DFT results

Task: estimate the r²SCAN+rVV10 result for the (11-20) surface of CoNiCu3 (R3m) (6.2 Å film).
Answer: work function 4.49 eV

Q: What does r²SCAN give for a (10-11)-oriented surface of Zr<sub>6</sub>Mn<sub>7</sub> intermetallic (R-3m, no. 166) (12.5 Å film)?
A: The work function is 3.38 eV.